Within DFT-PBEsol, the LaSnSe(100) surface (space group P4/nmm) (thickness t = 16.7 Å) is found to have an E_vac − EF of 3.63 eV.

Within PBEsol+D3(BJ), the (001) surface of BiO2 (space group C2/c) (9.3 Å film) is found to have an E_vac − EF of 6.26 eV.

Within DFT-r2SCAN, the UCu₂P₂(112̄0) surface (space group P3̄m1) (thickness t = 3.8 Å) is found to have an E_vac − EF of 3.95 eV.

Within DFT-HSE06, the Ti₂PdN(112̄0) surface (space group R3̄m) (thickness t = 8.8 Å) is found to have an E_vac − EF of 3.34 eV.